{"compound": "NiTa2Cl12", "space_group": "P-1", "system": "-1.2% uniaxial strain along [100]", "method": "HSE06", "remark": "doubtful", "harmonic average of the effective mass of holes over crystal directions [m0]": 1.285}